DFT results

- Ge3Sr2Zn6 (#189): r2SCAN V/N 19.9 Å³/atom
- Cd3Na2O4 (#12): r2SCAN V/N 14.5 Å³/atom
- CuGe4Pd3Sr2 (#115): r2SCAN V/N 19.5 Å³/atom
- Ca6ZnSi2 (Immm): r2SCAN V/N 29.3 Å³/atom
- Se2SnTa (#194): r2SCAN V/N 23.6 Å³/atom
- CuPd4 (#139): r2SCAN V/N 14.3 Å³/atom
- Au2K2Se4U (#12): r²SCAN+rVV10 V/N 26.0 Å³/atom
- AlCu4Sc (#216): r2SCAN V/N 13.6 Å³/atom
- N16Zr15 (#2): r2SCAN V/N 12.3 Å³/atom
- CoPrSb2 (#129): r2SCAN V/N 24.1 Å³/atom
- KLiO3Zn2 (#136): r2SCAN V/N 12.4 Å³/atom
- C12H14O7 (#4): r²SCAN+rVV10 V/N 8.6 Å³/atom